formula & space group & case & method & result & lab value \\
\hline
CaCdAsI & Pmm2 & - & HSE06@PBE & computed direct gap E$_g$,dir 1.984 eV & - \\
δ-Al$_3$Pd$_2$ & - & - & vdW-DF-cx & computed energy band gap 0.0 eV & - \\
rhombohedral MgN$_2$Sn & R$\bar{3}$m & - & PBEsol & unit-cell edge length a 3.168 angstrom; c lattice constant 15.48 angstrom; theoretical density 6.330 g/cm3; ⟨d$_{NN}$⟩ 2.226 angstrom & - \\
monoclinic MoTaW$_2$ & P2/m & - & WC & electronic DOS in a window of about ±0.2 eV centered on the Fermi energy 0.376 states/eV per atom; average electron speed at the Fermi level 7.744 10⁵ m/s & - \\
monoclinic GaIn$_3$N$_4$ & Cm & ε$_{biax}$ = +2.4% in the (001) plane & CHGNet 0.3.0 (machine-learned potential) & volume 15 Å3/atom & - \\
HfW3Si3Ge & Pm & on the lattice of HfTi3Si3Ge & PBE & ⟨d$_{NN}$⟩ 2.508 angstrom; average distance from the W site to its 7 nearest neighbors 2.662 angstrom & - \\
orthorhombic CuInO$_6$Sn$_2$ & Pmm2 & - & r2SCAN & electronic DOS in a window of about ±0.2 eV centered on the Fermi energy 0.188 states/eV per atom; spin polarization around the Fermi energy -81.19 %; maximum spin magnetic moment on a single atom 0.179 μB & - \\
cubic MoSiV & F$\bar{4}$3m & - & PBEsol & E$_f$ 0.4 eV per atom & - \\
orthorhombic Br$_3$Cs$_2$I$_3$Pb$_2$ & Cmmm & ε$_{biax}$ = -0.75% in the (010) plane & PBEsol & first-shell Br bond distance (max.) 2.966 angstrom; relative change in the (010) interplanar spacing 0.165 % & - \\
cubic IK & Pm$\bar{3}$m & - & HSE06@PBE & computed energy band gap 4.2 eV & IK (rocksalt, Fm-3m): band gap 6.0 eV \\
Ge3Hf3N8 & R-3m & - & PET-OMAD-S+D3(BJ) (machine-learned potential) & K$_0$ 223 GPa & - \\
orthorhombic CGeSiSn & Pmm2 & - & PBEsol & volume 18 Å3/atom & - \\
trigonal SnTe$_2$ & P$\bar{3}$m1 & - & r2SCAN & computed energy band gap 0.0 eV & - \\
cubic BaO$_6$SrZr$_2$ & Fm$\bar{3}$m & - & PET-OMAD-S+D3(BJ) (machine-learned potential) & volume 14 Å3/atom & - \\
rhombohedral Co$_2$OS & R3m & - & SCAN & electronic DOS in a window of about ±0.2 eV centered on the Fermi energy 0.330 states/eV per atom; average electron speed at the Fermi level 1.670 10⁵ m/s; maximum spin magnetic moment on a single atom 2.318 μB & - \\
TaW3Mo2 & Cm & -1% uniaxial strain along [010] & EAM (force field) & elastic strain energy 1.685 meV/atom; axial stress under uniaxial loading (tensile positive) -3.331 GPa & - \\
rhombohedral La$_4$O$_9$Y$_2$ & R3 & ε$_{biax}$ = +0.5% in the (0001) plane & PBEsol & computed direct gap E$_g$,dir 3.991 eV & - \\
monoclinic Al$_2$NiRu & P2$_1$ & - & r2SCAN & electronic DOS in a window of about ±0.2 eV centered on the Fermi energy 0.459 states/eV per atom & - \\
tetragonal BiO$_2$ & P4$_2$/mnm & - & r2SCAN & unit-cell edge length a 5.111 angstrom; c lattice constant 3.540 angstrom; theoretical density 8.657 g/cm3; ⟨d$_{NN}$⟩ 2.224 angstrom & - \\
monoclinic Ge$_3$NiO$_8$Rb & C2 & - & r2SCAN & maximum spin magnetic moment on a single atom 1.990 μB & - \\
trigonal Ge$_3$Si$_5$ & P3m1 & ε$_{biax}$ = -1% in the (0001) plane & Tersoff (force field) & volume 21 Å3/atom & - \\
TiTaN2 & P-3m1 & at 15 GPa & PET-MAD-S 1.6 (machine-learned potential) & volume 10 Å3/atom & - \\
cubic O$_6$SnSrTi$_2$ & Fm$\bar{3}$m & - & LDA & Hill shear modulus 110.7 GPa; VRH Young's modulus 281.2 GPa; elastic stiffness constant C$_{11}$ 363.3 GPa; elastic stiffness constant C$_{12}$ 123.4 GPa; elastic stiffness constant C$_{44}$ 105.0 GPa & - \\
orthorhombic GeHfO$_4$ & Cmmm & - & GW (G0W0@PBE) & computed direct gap E$_g$,dir 3.131 eV & - \\